{"formula": "H-passivated Ge(001)-(2×1)", "case": "reaction SiH2Cl2(g) + H* → SiH2Cl* + HCl(g) (exchange with a surface group; the molecule's Si atom gives one of its own H atoms to the leaving group, and takes the surface's) at a surface Sn atom next to Ge, surface cell area 2.56 nm²", "xc": "RPBE//r²SCAN+rVV10", "remark": "not checked against measurements", "adsorption energy before reaction (negative if bound) [eV]": 0.26, "E_rxn (separated products vs. separated reactants) [eV]": 0.56, "reaction energy ΔE, separated reactants → adsorbed products (before desorption) [eV]": 0.79, "energy needed to release the adsorbed product into the gas phase [eV]": -0.23}
{"formula": "reaction Mo((CH3)3CN)2(N(CH3)2)2* → Mo((CH3)3CN)(N(CH3)2)2* + (CH3)3CN* on Si-terminated tetragonal MoSi2(112) precovered with 4.8 Cl per nm²", "case": "1.65 nm² surface supercell", "xc": "rev-vdW-DF2", "remark": "this method missed its lab check on clean surfaces' barriers; the surface itself rearranges; the layer rearranges into a higher form than its reference, and a lower one may exist; only an estimate, as no saddle converged", "intrinsic activation energy of the surface step, from the adsorbed reactant [eV]": 2.42, "ETS relative to the gas-phase reactant [eV]": 0.79}
{"formula": "4H-SiC", "sg": "#186", "case": "(Al_Si–Be_Si) defect complex, 4H polytype, charge 0, spin 1/2, on the hexagonal site of Si and the quasi-cubic site of Si, about Cs symmetry, nucleus: Si with 4 C at 1.87 to 1.90 Å, 1.87 Å from the atom with the most spin, mean of 2 alike, the lower in isotropic coupling's size of 2 such", "xc": "PBEsol on HSE06 geometries", "remark": "the ground state is unsure; a mean over unlike nuclei or directions; may be spin-contaminated; the isotropic part lacks core polarization", "Fermi-contact hyperfine coupling a for silicon-29 [MHz]": 6.78, "²⁹Si anisotropic hyperfine parameter b (with A∥ = a + 2b) [MHz]": -1.25}
{"formula": "near-interfacial V_O defect with one N atom added, a-Al2O3 on a-InGa3Zn2O8", "case": "distance from interface 2 into the amorphous InGa3Zn2O8: 0.8 Å", "xc": "HSE06", "remark": "one site in one model; a lower structure may be missing; the passivant doesn't stay bonded at the defect; includes a wider rearrangement of the stack; an unsure charge correction; not checked against measurements", "dissociation energy for release of a free N atom, EF = E_VBM of a-InGa3Zn2O8 [eV]": 7.71, "E_bind of N (isolated-atom reference, positive = stable against loss of the atom), EF at mid-gap of amorphous InGa3Zn2O8 [eV]": 3.42}
{"formula": "wurtzite GaN", "sg": "P63mc", "case": "F on N's site next to Mn on Ga's site, net spin 4 μB at charge 0 and 5 μB at charge -1", "xc": "r²SCAN", "remark": "one charge is never the lowest (negative U); may be a broken-symmetry spin state; it has rearranged away from the named sites; from an extrapolated curve; such values missed their lab check", "E_rel (q = -1, from the q = 0 geometry) [eV]": 0.93, "dimensionless Huang–Rhys coupling constant S for the defect relaxing in charge state -1 from its charge 0 geometry": 40}
{"formula": "amorphous mixed oxide of indium, gallium and zinc in the atomic proportions 1:2:1", "case": "In atom (bonded to 6 O; 2.58 Å from the defect) at interstitial H (charge +1; as a hydroxyl; nearest metals Zn at 2.4 Å, Ga at 2.4 Å, In at 2.6 Å, In at 2.6 Å and In at 2.7 Å)", "xc": "r²SCAN", "remark": "not checked against measurements; a learned potential made the glass; without the cell's charged background, about 0.2 eV higher per unit of positive charge; with the core hole its sign may differ", "initial-state contribution to the In 1s binding energy shift from the average over In atoms in the defect-free film [eV]": -0.28, "initial-state indium 1s core-electron binding energy minus that of the same atom without the defect [eV]": 0.00}
{"formula": "unsupported ultrathin film of rutile-phase TiO2 (P42/mnm) consisting of 6 cation planes parallel to (110)", "case": "2×1 cell, bare, 1 Hf_Ti per 38 Å² cell, dopants in the outermost cation layer", "xc": "PBEsol on r²SCAN+rVV10 geometries", "remark": "the same calculation in r2SCAN+rVV10 missed its lab check", "segregation energy from the film's middle (negative if favorable) [eV per Hf]": 0.100}
{"formula": "isolated In adatom at a close-packed step edge of Mo(110)", "xc": "transition-state theory on r²SCAN+rVV10", "remark": "this method missed its lab check on barriers; the slab's magnetism may be an artefact; the prefactor is assumed, and may be tenfold off", "rate constant k(25 °C) per path for descent of the step by the exchange mechanism [s⁻¹]": 4.3e-08, "rate constant k(100 °C) per path for descent of the step by the exchange mechanism [s⁻¹]": 0.00038, "rate constant k(250 °C) per path for descent of the step by the exchange mechanism [s⁻¹]": 12, "rate constant k(400 °C) per path for descent of the step by the exchange mechanism [s⁻¹]": 3700}
{"formula": "aqueous half-reaction [WO3F(OH)]²⁻ + H2O + e⁻ ⇌ [WO2F(OH)3]³⁻", "xc": "PBE0-D3(BJ)/SMD//B3LYP-D4 with 12 explicit outer waters", "remark": "the method's mean absolute error on like measurements is 0.19 V", "standard electrode potential relative to the standard hydrogen electrode (SHE) [V]": -1.63}
{"formula": "clean (-111) face of ZrO2 in the monoclinic phase", "case": "C atom (bonded to H and 2 C; one of 4 alike) of intact adsorbed MgCp2, adsorption density 0.75 nm⁻²", "xc": "r²SCAN+rVV10", "remark": "partly dissociated, with a bond stretched by over 18%", "C–H bond length [Å]": 1.08, "shortest C–C bond length [Å]": 1.40, "maximum C–C bond length [Å]": 1.42, "height along the surface normal, measured from the adsorbate-free slab's topmost heavy atom [Å]": 1.7}
{"formula": "gas-phase dissociative electron attachment e⁻ + Nb(O)H(OiPr)2 → NbH(OiPr)2⁻ + O", "xc": "PBE0-D3(BJ)//ωB97X-D3(BJ)", "remark": "not checked against measurements; a ground state's spin is unsure", "0 K thermochemical threshold energy [eV]": 7.31}
{"formula": "F-43m phase of BAs with Ge-for-As substitution at 6.25% of the As positions (doping level 2.3×10²¹ cm⁻³)", "case": "neutral dopants in a periodic supercell, undoped r2SCAN lattice parameters, without SOC", "xc": "LAK on r²SCAN geometries", "remark": "not checked against measurements", "p/NA": 1}
{"formula": "ferroelectric orthorhombic HfO2", "case": "(N_O–Zr_Hf) defect complex, charge 0, spin 1/2, on the O site with 3 Hf at a mean 2.10 Å, about C1 symmetry, nucleus: Zr with 6 O at 2.04 to 2.24 Å and 1 N at 2.19 Å, part of the defect, 2.19 Å from the atom with the most spin", "xc": "PBEsol on HSE06 geometries", "remark": "the electron may be partly the host's own; the isotropic part lacks core polarization", "⁹¹Zr anisotropic hyperfine coupling constant b (A∥ = a + 2b) [MHz]": -0.78}
{"formula": "first transition state in the aqueous oxidation of the Si-Si bond of Si(OH)3-SiH2SiH3 (a cluster model of silicon) by peracetic acid", "case": "3 further explicit waters, etchant at 1 mol/L, multistep oxidation; at this point: Si-O forms and H transfer", "xc": "ωB97M-V/SMD//B3LYP-D4", "WBI of the Si–Si bond to the leaving group": 0.88, "IAO-derived charge of the silicon center [e]": 1.52, "intrinsic atomic orbital (IAO) charge of the departing silicon [e]": 0.11, "Wiberg bond index of the forming Si–O bond": 0.26}
{"formula": "AlSb", "sg": "F-43m", "case": "recoiling Sb atom, bonded to 4 Al, 144-atom cell at 0 K, kicked along [-0.08 -1 -0.75], 33° from pointing at a bonded neighbour, on a line that passes 0.7 Å from the Sb atom 4.3 Å ahead, one trajectory after a recoil of 24.8 eV", "xc": "r²SCAN molecular dynamics", "E_pot(t = 75.66 fs) − E_pot(perfect crystal) [eV]": 11.34, "E_pot(t = 116.01 fs) − E_pot(perfect crystal) [eV]": 15.50, "E_pot(t = 173.01 fs) − E_pot(perfect crystal) [eV]": 17.73, "E_pot(t = 255.8 fs) − E_pot(perfect crystal) [eV]": 18.74, "E_pot(t = 382.16 fs) − E_pot(perfect crystal) [eV]": 15.53, "E_pot(t = 575.26 fs) − E_pot(perfect crystal) [eV]": 13.35}
{"formula": "N2 adsorbed on bare MgO(100)", "case": "coverage 0.71 per nm², intact", "xc": "RPBE-D3//r²SCAN+rVV10", "binding energy to the surface (negative if bound) [eV]": -0.15}